First-principles data

Formula; Case; Functional; Remark; Result
N dangling bond (backed by three Ga) near the interface of Al2O3 on GaN(0001); 1.1 Å into the GaN from interface 2, the N face, (000-1), of GaN against Al2O3, total charge +1, reaction: among the atoms of N-H + H on an anion, a step that breaks N-H, Al-O, Al-O, Al-O and O-H and forms N-H, Al-O, O-Al, Al-O and O-H; hybrid DFT (HSE06); "one path at one site in one model; not checked against measurements"; "ΔE of the initial state vs. lone neutral DB, free H2 and one hole at E_VBM(GaN) -3.54 eV; final-state energy relative to the isolated neutral dangling bond, gas-phase H2 and a hole at the GaN VBM -3.79 eV"
N DB with three Ga back bonds near the Si3N4/GaN interfaces on the polar faces; 0.8 Å into the GaN from interface 2, the N face, (000-1), of GaN against Si3N4, total charge +1, reaction: N-H + H on an anion → bare N + H2; HISS; "one path at one site in one model; a lower spin state wasn't relaxed; not checked against measurements"; ΔE of the initial state vs. lone neutral DB, free H2 and one hole at E_VBM(GaN) -6.41 eV
near-interface Ga dangling bond with three N back-bonds at SiO2 on both polar faces of GaN; 0.7 Å into the GaN from interface 1, the Ga face, (0001), of GaN against SiO2, total charge +1, reaction: Ga-H + H on an anion → bare Ga + H2; HISS; "one path at one site in one model; an end point may not be fully relaxed; not checked against measurements"; "ΔE of the initial state vs. lone neutral DB, free H2 and one hole at E_VBM(GaN) -4.19 eV; E(TS) − E(neutral DB) − E(H2, gas) − E(hole at GaN VBM) -3.55 eV"